Simulation summary

r2SCAN meta-GGA predicts that a F-on-N substitution adjacent to an Al-on-Ga substitution (FN–AlGa) in hexagonal GaN (charge state 0) has a Q_Ga (Bader, single atom at r = 3.8 Å from the defect centre) of 1.61 e, a Q_N (Bader, single atom at r = 3.9 Å from the defect centre) of -1.61 e, a Q_N (Bader, single atom at r = 4.4 Å from the defect centre) of -1.60 e, a Q_N (Bader, single atom at r = 4.6 Å from the defect centre) of -1.61 e and a Q_N (Bader, single atom at r = 4.7 Å from the defect centre) of -1.61 e.

RPBE//rev-vdW-DF2 gives Ir(CH2CHCH2)3* dissociation to Ir(CH2CHCH2)2(CH2CCH2)* + H* on O/Ir(211) with 7.7 O atoms/nm² (slab cell with a surface area of 1.82 nm²) a reaction barrier measured from the adsorbed reactant of 3.51 eV and a transition-state energy referenced to the vapour-phase reactant of 3.42 eV.

rev-vdW-DF2 gives *CH3OH → *CH3O + *H on C2H5*-precovered Ru(10-15), 5.9 C2H5* nm⁻² (slab cell with a surface area of 1.35 nm²) (remark: not checked against measurements; the layer rearranges into a higher form than its reference, and a lower one may exist; the layer rearranges into a lower form than its reference; the layer has a lower arrangement that the search missed; the search may have missed a lower arrangement of the layer) an energy of reaction with all species adsorbed separately of -0.35 eV.

optB88-vdW//rev-vdW-DF2 gives the reaction Ni(acac)* → Ni(CH3C(O)CHC(CH2)O)* + H* on Al-terminated Ni2Al3(10-11) (acac: acetylacetonate) (remark: this method puts whole depositions too far uphill) an energy of reaction with all species adsorbed separately of -0.08 eV.

HSE06 hybrid DFT gives an O-site vacancy adjacent to an Ag-on-Zn substitution (VO–AgZn) in wurtzite ZnO (#186) (charge +2, spin 1/2, about Cs symmetry, nucleus: O with 4 Zn at 1.90 to 2.08 Å, 3.02 Å from the atom with the most spin) an a_iso(¹⁷O) of -10.3 MHz, an anisotropic part b of the ¹⁷O hyperfine interaction (A∥ = a_iso + 2b) of -2.43 MHz, a ¹⁷O quadrupole coupling constant of -0.82 MHz, an asymmetry parameter of the electric-field-gradient (EFG) tensor of 0.10, a Voronoi spin population of the atom of 0.015 electrons and a s-projected spin magnetization within the atom's PAW sphere of 0.001 electrons.

ωB97M-V//ωB97X-D3(BJ) predicts that the vapor-phase conversion of Ir(CH2CHCH2)(CO)2 into IrH(CH2CHCH2)(SiH3)(CO)2 via SiH4 oxidative addition (remark: this method missed its lab check on transition metals' reaction enthalpies) has an enthalpy change from reactants to products at 298 K of -81.1 kJ/mol, a ΔG_rxn (100 °C, 1 bar) of -27.5 kJ/mol, a ΔG_rxn (200 °C, 1 bar) of -12.9 kJ/mol, a ΔG_rxn (300 °C, 1 bar) of 1.6 kJ/mol and a ΔG_rxn (400 °C, 1 bar) of 15.9 kJ/mol.

HSE06 hybrid DFT predicts that F on O's site next to Ga on Zr's site in monoclinic ZrO2 (P21/c) (charge +1, spin 1/2, on the O site with 3 Zr at a mean 2.09 Å, about C1 symmetry, nucleus: F with 2 Zr at 2.10 to 2.12 Å and 1 Ga at 2.40 Å, part of the defect, 2.78 Å from the atom with the most spin) (remark: a lower, rearranged state exists) has a Voronoi spin population of the atom of 0.000 electrons and an integrated p spin density inside the atomic PAW sphere of 0.001 electrons.

PBEsol on r²SCAN geometries predicts that one impact of a neutral 50 eV Ar atom on Si(111), with one H on each top Si atom, after 5.2 exchanges per nm² of H for F (incident along the normal, aimed at a point 0.1 Å from the highest Si atom, on a line that passes 0.10 Å from H 1.5 Å above the top and 0.10 Å from Si at the top, slab at 0 K, at the moment of the greatest force on the projectile) (remark: not checked against measurements; one trajectory, not a mean) has a P.E. w.r.t. the resting slab and a non-interacting projectile of 11.81 eV.

r²SCAN on r²SCAN+rVV10 geometries predicts that a surface Ge atom (bonded to 2 Ge; 0.4 Å above the adsorbate-free surface's top heavy atom) beside intact adsorbed CH2 on (2×1)-reconstructed Si0.5Ge0.5(100) with each dimer atom capped by a single H (coverage 0.82 × 10¹⁴ cm⁻²) (remark: one random arrangement of the alloy; partly dissociated, with a bond stretched by over 18%; at best metastable, as a reacted form is lower; a bond of the surface opens) has a ground-state QTAIM charge of Ge of 0.26 e and a Ge Bader charge (core-hole state, incl. hole charge) of 0.09 e.

ωB97M-V/SMD//B3LYP-D4 gives the water-induced splitting of the Si–N linkage of Si(NH2)2(OH)-NHSiH3 (a molecular model of silicon nitride) in aqueous media (pure water, 6 explicit water molecules added, via the associative pathway) (remark: this method missed its lab check; ωB97M-V's Si-N barriers are far below those from measured etch rates) an overall free-energy barrier ΔG‡ (25 °C, largest climb from the reactants or any earlier minimum) of 50.6 kJ/mol and a decadic logarithm of the Eyring–Polanyi rate per bond in s⁻¹ at 25 °C in neat water of 3.9.

r²SCAN+rVV10 gives NH2 on α-SiO2(0001) (quartz) with 9.7 F/nm² (adsorbed without dissociation, 0.70/nm²) a net charge of the adsorbed species by Bader partitioning of 0.01 e, a VL shift upon adsorption of -0.70 eV and an absolute value of the Hirshfeld magnetic moment on the adsorbate of 0.90 Bohr magnetons.

B3LYP-D4/C-PCM predicts that the reaction of aqueous NH2O⁻ with Si(OSiH3)2(SiH3)-H (a cluster model of the native oxide on silicon) that breaks the Si-H bond (plus 3 explicit H2O, etchant conc. 1 M, proceeding associatively) (remark: this method missed its lab check) has a Gibbs free energy increase at 25 °C between the two points that define the ωB97M-V barrier of 47.6 kJ/mol.

r²SCAN ΔSCF gives F on S's site next to O on S's site in 2H-MoS2 (P63/mmc) (2H polytype, at the measured lattice, charge -1, atom: Mo with 1 O at 2.06 Å, 1 F at 2.14 Å and 4 S at 2.38 to 2.41 Å, 2.1 Å from the defect) (remark: such values missed their lab check, which had only other elements) an initial-state Mo 3d binding-energy shift with respect to the pristine crystal of -0.05 eV.

PBEsol ΔSCF on HSE06 geometries gives a Ga atom (bonded to 1 H at 1.78 Å and 4 N at 1.97 to 2.02 Å; bonded to the added H; 4.2 Å into the GaN from the interface at the N face (000-1) of GaN) at interstitial H (charge -1; 4.9 Å into the GaN from the interface at the N face (000-1) of GaN) in a stack of Al2SiO5 film on the GaN(0001) substrate (remark: atoms' shifts narrowly missed their lab check; one small model of the interface) a Ga 2p XPS chemical shift relative to the average binding energy inside defect-free GaN of -0.65 eV, an initial-state contribution to the Ga 2p core-level shift relative to the mean line position inside defect-free GaN of -0.64 eV and a total Ga 2p BE shift minus its initial-state part (ref. mean line inside defect-free GaN) of -0.01 eV.

HSE06 hybrid DFT predicts that a vacancy of P next to interstitial H in zinc-blende GaP (F-43m) (charge +1, spin 1/2, about Cs symmetry) (remark: this charge is never the stable one) has a N↑ − N↓ summed over all Ga atoms of 0.63 electrons, a N↑ − N↓ summed over all H atoms of 0.11 electrons and a N↑ − N↓ summed over all P atoms of 0.26 electrons.

r²SCAN on HSE06 geometries gives a Si-on-In substitution adjacent to a Mg-on-In substitution (SiIn–MgIn) in bixbyite In2O3 (#206) (charge +1, spin 1/2, on the In site with 6 O at a mean 2.18 Å and the In site with 6 O at a mean 2.19 Å, about C1 symmetry, nucleus: O with 1 Mg at 2.13 Å and 2 In at 2.13 to 2.24 Å, with the most spin) (remark: a lower, rearranged state exists; in a test radical the isotropic part was over 25% off the all-electron value) an a_iso(¹⁷O) of -96.3 MHz and an anisotropic part b of the ¹⁷O hyperfine interaction (A∥ = a_iso + 2b) of -119 MHz.